First-principles data

Compound, Symmetry, Case, Method, Remark, Result
V2WO8, P212121, temperature: 300, Boltzmann equation in r2SCAN+U, -, "Tr(κph)/3 at room temperature from the phonon Boltzmann equation at the r2SCAN+U level 1.45 W/m-K; minimum over directions of the lattice thermal conductivity κl at room temperature from Boltzmann transport using r2SCAN with a Hubbard U correction 1.29 W/m-K; κL,max/κL,min at room temperature from the r²SCAN+U phonon BTE 1.30; mean phonon Γ/ω (r2SCAN+U, 300 K) 7.0 %; off-diagonal share of the phonon thermal conductivity at room temperature (Hubbard-corrected r2SCAN) 66 %"
orthorhombic CaV2O5, "Pmmn, orthorhombic", temperature: 300, Boltzmann equation in r2SCAN+U, without scattering by spins, Tr(κph)/3 at room temperature from the phonon Boltzmann equation at the r2SCAN+U level 6.35 W/m-K; lowest directional κL at room temperature (r²SCAN+U) 4.26 W/m-K; lattice thermal conductivity anisotropy κ_max/κ_min at room temperature (r2SCAN+U) 1.9